DFT results

We ran DFT-r2SCAN on YTa2O5N [Pc] and found that its volume is 12.3 Å³ per atom. When Mg6Zn2NiO9 [#164] (temperature: 300, grain: 20) is calculated with Boltzmann equation in r2SCAN, the mean width of the phonons, as a share of their frequency, at 300 K by the Boltzmann equation in r2SCAN is 1.76 %. We ran DFT-r2SCAN on the (210) face of MgInS2 [#227] and found that its surface energy is 0.11 J/m². When ZrNbB4 [#191] is calculated with DFT-r2SCAN, the density is 6.47 g/cm³, the energy above competing phases is -3 meV/atom, the cohesive energy is 7.04 eV/atom and the states at Fermi level is 0.23 per eV per atom. When the (131) face of YPdSi2 [#63] is calculated with r2SCAN+rVV10, the work function is 4.33 eV. We ran DFT-r2SCAN on ordered Cs0.5Rb0.5Au [#225] and found that its formation energy is -0.32 eV per atom. When LiMoAsO4F2 [#18] is calculated with DFT-r2SCAN, the electronic permittivity by r2SCAN is 4.10. We ran DFT-r2SCAN on PbS2 (lead(IV) sulfide) [#164] and found that its volume is 25.7 Å³ per atom. When ordered Ge0.125Si0.875C [#186] is calculated with DFT-HSE06, the formation energy is -0.19 eV per atom. We ran DFT-HSE06 on PbSnSe2 [#160] and found that its calculated band gap is 0.47 eV. When NaAlSn4Ge [P1] (temperature: 300) is calculated with r2SCAN+rVV10, the lattice thermal conductivity along c at 300 K by the Boltzmann equation in r2SCAN is 2.30 W/(m K). We ran DFT-r2SCAN on the (10-1) face of LiNb3O8 (lithium triniobate) [#14] and found that its surface energy is 1.03 J/m². When wolframite-type iron vanadate [#13] is calculated with derived from displacements and Berry phases for the dielectric response (r2SCAN+U), the lowest polar vibration is 180 cm⁻¹. We ran DFT-r2SCAN on MgZr3CN3 [#221] and found that its least plasma energy over polarisations is 4.57 eV, its ratio of the second-greatest to the greatest of the three principal plasma energies is 1, its share of sunlight that a flat surface absorbs is 60 %, its transmittance of daylight through a film 200 nm thick is 4 %, its plasmonic quality −ε1/ε2 at 555 nm is 0.00 and its reflectance at 555 nm is 18 %. We ran phonons alone in r2SCAN, at 300 K on TiNbMo2N2 [#99] (spin-orbit: if heavy) and found that its phonon-limited resistivity at 300 K in r2SCAN, with any correction for spin-orbit coupling is 19.14 μΩ cm and its mean free path of electrons at 300 K in r2SCAN, with any correction for spin-orbit coupling is 8.0 nm. When Cu3AlSi2B12 [#131] is calculated with r2SCANh, the volume is 9.4 Å³ per atom. We ran DFT-r2SCAN on Ti5B4C3 [#65] and found that its phonon-limited resistivity at 300 K along the best direction in r2SCAN is 18.71 μΩ cm. When MnGeO4 [#31] is calculated with DFT-r2SCAN, the density is 5.71 g/cm³, the energy above competing phases is 1 meV/atom and the cohesive energy is 4.96 eV/atom. We ran DFT-r2SCAN on Mg2W3O8 [P63mc] (temperature: 300) and found that its lattice thermal conductivity along c at 300 K by the Boltzmann equation in r2SCAN is 11.28 W/(m K). We ran DFT-r2SCAN on In2PbSn2 [#63] and found that its formation energy is 0.08 eV per atom. When Ba8PtHf7O24 [#12] (no spin) is calculated with r2SCAN+rVV10, the calculated least direct gap is 3.09 eV. We ran DFT-r2SCAN on Sr3Ga4Al3Ge16 [#218] and found that its lowest optical vibration is 12 cm⁻¹, its highest vibration at Γ, without the longitudinal shift is 321 cm⁻¹ and its frequency of Sr in step with its own copies is 39 cm⁻¹. We ran r2SCAN+rVV10 on Rb4ThSe8 [I-4] and found that its volume is 38.8 Å³ per atom. We ran r2SCAN+rVV10 on the (210) face of LiSrSb [#62] and found that its surface energy is 0.74 J/m².